DFT results

- gunningite (H$_{2}$ZnSO$_{5}$), neutral H vacancy, 36-atom cell, from the pure elements: r²SCAN defect formation energy 3.20 eV
- rhombohedral CoPdSi$_{4}$ (space group R$\bar{3}$m), neutral Co vacancy, 24-atom cell, from the pure elements: HSE06 (remark: doubtful: it includes the strain energy of another functional's geometry) defect formation energy 2.68 eV
- trigonal ZrRh$_{3}$Zn$_{2}$ (space group P$\bar{3}$m1), neutral Zn vacancy (site 1 of 3), 36-atom cell, from the pure elements: r²SCAN defect formation energy 2.65 eV
- cubic LaAg$_{4}$Sn (space group F$\bar{4}$3m), neutral Sn vacancy, 24-atom cell, from the pure elements: PBEsol defect formation energy 0.75 eV
- monoclinic BaCuSnSb (space group P2$_{1}$/m), neutral Cu self-interstitial, 32-atom cell, from the pure elements: PET-OMat-S (machine-learned potential) defect formation energy 0.94 eV
- triclinic Ti$_{4}$Mo (space group P$\bar{1}$), neutral Ti vacancy (next to 4 Mo and 10 Ti), 30-atom cell, Ti-rich: r2SCAN+SOC (remark: doubtful: it includes the strain energy of another functional's geometry) defect formation energy 0.70 eV
- hexagonal HfPdNiAl (space group P$\bar{6}$m2), neutral Al-on-Pd antisite, 32-atom cell, from the pure elements: LDA (remark: doubtful: it includes the strain energy of another functional's geometry) defect formation energy 0.81 eV
- hexagonal Hf$_{5}$NbN$_{6}$ (space group P$\bar{6}$m2), neutral interstitial H atom, 48-atom cell, from the pure elements: MS-PBEl (remark: doubtful: it includes the strain energy of another functional's geometry) defect formation energy 0.41 eV
- trigonal Ti$_{3}$Nb$_{3}$Ge$_{2}$Si (space group P31m), neutral Nb-on-Ti antisite, 27-atom cell, from the pure elements: PBEsol defect formation energy 0.78 eV
- Ba2ScPd4Sb3 (space group P-4m2), neutral Ba vacancy, 30-atom cell, from the pure elements: HSE06 (remark: doubtful: it includes the strain energy of another functional's geometry) defect formation energy 3.50 eV
- LaZrAs (space group P4/nmm), neutral Zr vacancy, 24-atom cell, from the pure elements: PBEsol defect formation energy 1.54 eV
- hexagonal Ba$_{3}$In$_{3}$Ga$_{2}$ (space group P6$_{3}$/mmc), neutral In vacancy, 32-atom cell, from the pure elements: r2SCAN+SOC (remark: doubtful: it includes the strain energy of another functional's geometry) defect formation energy 1.68 eV
- tetragonal FeRh$_{4}$CuGa$_{2}$ (space group P4/mmm), neutral Fe vacancy, 32-atom cell, from the pure elements: PBEsol defect formation energy 1.63 eV
- cubic TiNb$_{3}$CN$_{3}$ (space group Pm$\bar{3}$m), neutral C vacancy, 32-atom cell, from the pure elements: r²SCAN (remark: doubtful) defect formation energy -0.10 eV
- tetragonal Y$_{8}$InSn$_{5}$ (space group I$\bar{4}$), neutral Y self-interstitial, 28-atom cell, from the pure elements: HSE06 (remark: doubtful: it includes the strain energy of another functional's geometry) defect formation energy 2.68 eV
- orthorhombic MgZn$_{3}$Si$_{2}$O$_{8}$ (space group Imm2), neutral Si-on-Zn antisite (4-fold site), 28-atom cell, from the pure elements: PBEsol+D3(BJ) (remark: doubtful: it includes the strain energy of another functional's geometry) defect formation energy 2.09 eV
- LaZn4 (space group Cmcm), neutral Zn vacancy (site 3 of 3), 30-atom cell, Zn-rich: r2SCAN+SOC (remark: doubtful: it includes the strain energy of another functional's geometry) defect formation energy 1.31 eV
- La2RuZn3 (space group R-3m), neutral La vacancy, 24-atom cell, from the pure elements: HSE06 (remark: doubtful: it includes the strain energy of another functional's geometry) defect formation energy 0.74 eV
- monoclinic KInP (space group C2/m), neutral P vacancy, 36-atom cell, from the pure elements: r²SCAN (remark: doubtful) defect formation energy 2.15 eV
- TiFeSi (space group Pnma), neutral Fe-on-Si antisite, 24-atom cell, from the pure elements: r²SCAN defect formation energy 3.46 eV
- hexagonal Zr$_{2}$Ru$_{12}$Si$_{7}$ (space group P$\bar{6}$), neutral Zr self-interstitial, 42-atom cell, from the pure elements: HSE06 (remark: doubtful: it includes the strain energy of another functional's geometry) defect formation energy 1.89 eV
- tetragonal Cd$_{2}$HgSTe$_{2}$ (space group I$\bar{4}$m2), neutral Cd-on-Te antisite, 30-atom cell, from the pure elements: HSE06 (remark: doubtful: it includes the strain energy of another functional's geometry) defect formation energy 2.57 eV
- orthorhombic Mg$_{3}$Cd$_{3}$Zn$_{2}$O$_{8}$ (space group Amm2), neutral O vacancy (next to 2 Mg and 4 Zn), 32-atom cell, from the pure elements: HSE06 (remark: doubtful: it includes the strain energy of another functional's geometry) defect formation energy 4.95 eV
- SrZnBiSb (space group C2/m), neutral Sb-on-Bi antisite, 32-atom cell, from the pure elements: PBEsol defect formation energy -0.11 eV